| crystal | space group | system | theory | calculated E_g [eV] | expt. |
|---|---|---|---|---|---|
| La₂ZnAl₃ | R3̄m | lattice fixed to that of Sc₂ZnAl₃ | HISS | 0.0 | - |
| rock-salt SnTe | Fm3̄m | - | HSE06 | 0.2 | band gap = 0.18 eV |
| CaAg₂Ga | R3̄m | - | HSE06 | 0.0 | - |
| 15R-SiC | - | (112̄0)-plane biaxial strain: +0.8% | HSE06 | 2.8 | unstrained SiC (15R, R3m): band gap = 3.02 eV |
| HfZrN₂O | I4mm | - | LDA | 1.6 | - |
| 2H delafossite AuAlO₂ | - | - | LDA | 0.8 | - |
| Na₂Cd₂F₄BrCl | I4mm | - | PBEsol+D3(BJ) | 2.6 | - |
| Cs₃F₂Br | P3̄m1 | - | HSE06 | 5.4 | - |